[optB88-vdW on rev-vdW-DF2 geometries] clean Ag(111), ordered monolayer of the amine C12H27N (R-NH2 → RNH2*, R = dodecyl), 5.56 × 10¹⁴ molecules/cm², 2 per cell (remark: not checked against measurements; not every molecule is bonded to the surface): reaction energy per molecule (from the uncoated surface and the gas, negative if favourable) = -1.95 eV
[BEEF-vdW on rev-vdW-DF2 geometries] bare rutile TiO2(110), ordered monolayer of the sulfonic acid C12H26O3S (R-SO3H → RSO3* + H*, R = dodecyl, H* on a surface anion), 3.49 molecules per nm², 2 per cell (remark: not checked against measurements; sensitive to the slab's thickness): reaction energy per molecule (from the uncoated surface and the gas, negative if favourable) = -2.16 eV
[rev-vdW-DF2] clean Al(111), ordered monolayer of the carboxylic acid C7H6O2 (R-COOH → RCOO* + ½ H2, R = phenyl), 3.63 × 10¹⁴ molecules/cm², 1 per cell (remark: not checked against measurements; a thicker slab binds a little more weakly): reaction energy per molecule (from the uncoated surface and the gas, negative if favourable) = -2.08 eV, reaction energy per area (from the uncoated surface and the gas, negative if favourable) = -7.5 eV/nm²
[rev-vdW-DF2] bare RuAl(110), ordered monolayer of the alkyne C6H10 (R-C≡CH → RCC* + ½ H2, R = butyl), 3.19 molecules per nm², 2 per cell (remark: not checked against measurements; r2SCAN+rVV10's magnetism here may be an artefact): reaction energy per molecule (from the uncoated surface and the gas, negative if favourable) = -2.42 eV, reaction energy per area (from the uncoated surface and the gas, negative if favourable) = -7.7 eV/nm², work function of the uncoated surface = 4.95 eV
[BEEF-vdW on rev-vdW-DF2 geometries] clean Ta(110), ordered monolayer of the alcohol C10H5F17O (R-OH → RO* + ½ H2, R = 1H,1H,2H,2H-perfluorodecyl), 3.72 × 10¹⁴ molecules/cm², 2 per cell (remark: not checked against measurements): reaction energy per molecule (from the uncoated surface and the gas, negative if favourable) = -2.71 eV, work function of the uncoated surface = 5.01 eV
[rev-vdW-DF2] bare MgO(100), ordered monolayer of the sulfonic acid C10H5F17O3S (R-SO3H → RSO3* + H*, R = 1H,1H,2H,2H-perfluorodecyl, H* on a surface anion), 3.79 molecules per nm², 2 per cell (remark: not checked against measurements): reaction energy per molecule (from the uncoated surface and the gas, negative if favourable) = -2.77 eV, reaction energy per area (from the uncoated surface and the gas, negative if favourable) = -10.5 eV/nm²
[r2SCAN+rVV10 on rev-vdW-DF2 geometries] bare NiAl(110), ordered monolayer of the phosphonic acid C12H27O3P (R-PO(OH)2 → RPO3H* + ½ H2, R = dodecyl), 4.33 molecules per nm², 1 per cell (remark: not checked against measurements): reaction energy per molecule (from the uncoated surface and the gas, negative if favourable) = -3.32 eV, work function of the uncoated surface = 4.90 eV
[BEEF-vdW on rev-vdW-DF2 geometries] pristine GaN(10-10), ordered monolayer of the thiol C12H23F3S (R-SH → RS* + H*, R = 12,12,12-trifluorododecyl, H* on a surface anion), 2.43 × 10¹⁴ molecules/cm², 2 per cell (remark: not checked against measurements): reaction energy per molecule (from the uncoated surface and the gas, negative if favourable) = -3.29 eV
[r2SCAN+rVV10 on rev-vdW-DF2 geometries] clean Ni(111), ordered monolayer of the amine C10H6F17N (R-NH2 → RNH2*, R = 1H,1H,2H,2H-perfluorodecyl), 2.4 × 10¹⁴ molecules/cm², 1 per cell (remark: not checked against measurements): reaction energy per molecule (from the uncoated surface and the gas, negative if favourable) = -2.04 eV, work function of the uncoated surface = 5.01 eV
[optB88-vdW on rev-vdW-DF2 geometries] bare Nb(110), ordered monolayer of the thiol C10H5F17S (R-SH → RS* + ½ H2, R = 1H,1H,2H,2H-perfluorodecyl), 3.72 molecules per nm², 2 per cell (remark: not checked against measurements): reaction energy per molecule (from the uncoated surface and the gas, negative if favourable) = -3.78 eV
[optB88-vdW on rev-vdW-DF2 geometries] pristine AlN(10-10), ordered monolayer of the sulfonic acid C6H6O3S (R-SO3H → RSO3* + H*, R = phenyl, H* on a surface anion), 3.24 × 10¹⁴ molecules/cm², 1 per cell (remark: not checked against measurements): reaction energy per molecule (from the uncoated surface and the gas, negative if favourable) = -5.42 eV
[optB88-vdW on rev-vdW-DF2 geometries] clean W(110), ordered monolayer of the thiol C11H25NS (R-SH → RS* + ½ H2, R = 11-aminoundecyl), 4.04 × 10¹⁴ molecules/cm², 2 per cell (remark: not checked against measurements): reaction energy per molecule (from the uncoated surface and the gas, negative if favourable) = -3.64 eV